{"formula": "substrate-free film of 6 cation layers cut parallel to (101̄0) from a wurtzite-type AlN crystal (P63mc)", "case": "3×2 lateral cell (92 Å²), no adsorbates, 1 substitutional In at Al sites, dopants in the film centre", "xc": "LDA on r²SCAN+rVV10 geometries", "remark": "not checked against measurements", "solution energy (taking up wurtzite InN and giving off wurtzite AlN) [eV per In]": 0.473, "magnitude of the doping-induced change in the vacuum-level step [eV]": 0.04}
{"formula": "free-standing (001) slab of monoclinic (P21/c) Hf₀.₅Zr₀.₅O₂ with 6 cation layers", "case": "layer-ordered Hf/Zr, (2×1) surface cell, no adsorbates, 2 In on Hf sites with 1 O vacancy per 53 Å² cell, dopants in the middle layers", "xc": "LDA on r²SCAN+rVV10 geometries", "remark": "not checked against measurements", "ΔE_sol per In, C-type In₂O₃ → m-HfO₂ [eV per In]": 0.817}